Calculated properties

## Co3 Fe6 Mn1 Ni6 in I4mm
GGA-PBEsol results
formation energy per atom: 0.03 eV atom⁻¹

## In1 Ir2 W1 in P4/mmm
DFT-LDA results
remark: doubtful: it includes the strain energy of another functional's geometry
formation energy per atom: -0.22 eV atom⁻¹

## Pd2Bi in P-62m
PET-MAD-S 1.6 (machine-learned potential) results
formation energy per atom: -0.18 eV atom⁻¹

## Al4 Ir1 Ni2 Ru1 in R-3m
MACE-MPA-0 (machine-learned potential) results
formation energy per atom: -0.74 eV atom⁻¹